Calculated properties

Within HSE06, a defect pair of hafnium-site tantalum and hafnium-site aluminum in baddeleyite-type HfO2 (charge +1, spin 1/2, about C1 symmetry, nucleus: O with 3 Hf at 2.03 to 2.16 Å, 2.94 Å from the atom with the most spin) (remark: a lower, rearranged state exists) is found to have a principal ¹⁷O hyperfine value (smallest in size) of 0.35 MHz, a principal ¹⁷O hyperfine value (middle in size) of 0.61 MHz, a principal ¹⁷O hyperfine value (largest in size) of -11.5 MHz and a core-polarization part of the isotropic ¹⁷O hyperfine coupling of 3.21 MHz.